| compound | space group | case | method | result |
|---|---|---|---|---|
| WMo₂SnS₈ | P6̄m2, No. 187 | - | HSE06+D3(BJ) | calculated widest gap near the Fermi level 0.516 eV; calculated gap between filled and empty levels 0.516 eV |
| AlB₂PAs₂ | Imm2, No. 44 | (100) surface plane, 8.8 Å thick film | hybrid DFT (HSE06) | calculated band gap 1.3 eV |